monoclinic Fe3Al8 [C2/c] by r2SCAN, from the optical spectrum -> Drude plasma frequency 1.55 eV
monoclinic Ba3Rh2In2 [C2/m] by r2SCAN+rVV10, from the optical spectrum -> Drude plasma frequency 2.32 eV
Nb4V2Si5 [Ibam] by r2SCAN, from the optical spectrum -> Drude plasma frequency 2.65 eV
orthorhombic Co5GaB2 [Immm] by r2SCAN, from the optical spectrum -> Drude plasma frequency 4.78 eV
half-Heusler MgNiSb, wavelength: 555, thickness: 200 by PBEsol, from the optical spectrum -> Drude plasma frequency 5.90 eV
orthorhombic Ca3Ni2Sn7 [Cmmm] by r2SCAN, from the optical spectrum -> Drude plasma frequency 4.46 eV
V5SiB2 [I4/mcm], wavelength: 350, thickness: 10 by PBEsol, from the optical spectrum -> Drude plasma frequency 2.91 eV
Sr2Y3Te6 [C2/m] by r2SCAN+rVV10, from the optical spectrum -> Drude plasma frequency 2.39 eV
tetragonal Ta4GeB [P4/mcc] by r2SCAN, from the optical spectrum -> Drude plasma frequency 3.79 eV
orthorhombic NbWMo [Fmm2] by r2SCAN, from the optical spectrum -> Drude plasma frequency 7.50 eV
orthorhombic VMnB3 [Cmcm] by r2SCAN, from the optical spectrum -> Drude plasma frequency 3.57 eV
monoclinic Ba4Ir3C5 [C2/m] by r2SCAN, from the optical spectrum -> Drude plasma frequency 2.19 eV
orthorhombic La5Ni2Al3 [Cmcm] by r2SCAN, from the optical spectrum -> Drude plasma frequency 1.95 eV
tetragonal Zr3Si2 [P4/mbm] by r2SCAN, from the optical spectrum -> Drude plasma frequency 3.65 eV
tetragonal Fe7Ni3 [P4/mmm] by r2SCAN, from the optical spectrum -> Drude plasma frequency 6.67 eV
tetragonal Hf2Ge [I4/mcm] by r2SCAN, from the optical spectrum -> Drude plasma frequency 3.84 eV
rhombohedral Bi3Cu2Sb3O14 [R-3m] by r2SCAN+rVV10, from the optical spectrum -> Drude plasma frequency 0.54 eV
orthorhombic Mg3HfPt4 [Pmma] by r2SCAN, from the optical spectrum -> Drude plasma frequency 4.77 eV
hexagonal SrHgSn [P63mc] by r2SCAN, from the optical spectrum -> Drude plasma frequency 1.50 eV
orthorhombic Tm6Ni2Sn [Immm], wavelength: 430, thickness: 10 by r2SCAN, from the optical spectrum -> Drude plasma frequency 1.59 eV
orthorhombic BiReO4 [Cmcm] by r2SCAN, from the optical spectrum -> Drude plasma frequency 3.69 eV
Pd5Ge [C2/m] by r2SCAN+rVV10, from the optical spectrum -> Drude plasma frequency 3.65 eV
Cs2Li2As [R-3m] by r2SCAN, from the optical spectrum -> Drude plasma frequency 1.82 eV
tetragonal Mn6RhPt [P4/mmm] by r2SCAN, from the optical spectrum -> Drude plasma frequency 3.68 eV